Simulation summary

Fe2Pd (space group Fd-3m) / DFT-PBEsol / net spin moment: 1.62 μ_B/atom